Crystal; Symmetry; System; Functional; Result
YAu2Al2; P4/nmm; spin-orbit: if heavy; Eliashberg theory (on r2SCAN's linear response, with PBEsol's spin-orbit correction); "ξ_0 (clean limit, r2SCAN + any SOC correction) 1419 nm; λ_ep⟨(ħω)²⟩ in r²SCAN, including any correction for spin–orbit coupling 140 meV²"
TaNb2Se; P4/nmm; spin-orbit: if heavy; Eliashberg theory (on r2SCAN's linear response, with PBEsol's spin-orbit correction); "ξ_0 (clean limit, r2SCAN + any SOC correction) 56 nm; r2SCAN Fermi-surface spread of the superconducting gap Δ_k, including any spin-orbit correction 106 %; λ_ep⟨(ħω)²⟩ in r²SCAN, including any correction for spin–orbit coupling 211 meV²"
HfRuP; P4/nmm; -; Eliashberg theory (on r2SCAN's linear response, with PBEsol's spin-orbit correction); "ξ_0 (clean limit, r2SCAN + any SOC correction) 62 nm; λ_ep⟨(ħω)²⟩ in r²SCAN, including any correction for spin–orbit coupling 332 meV²; ω_log (r2SCAN, with any SOC correction) 16.0 meV"
TaWB2; I-4m2; spin-orbit: if heavy; Eliashberg theory (on r2SCAN's linear response, with PBEsol's spin-orbit correction); "ξ_0 (clean limit, r2SCAN + any SOC correction) 790 nm; λ_ep⟨(ħω)²⟩ in r²SCAN, including any correction for spin–orbit coupling 674 meV²"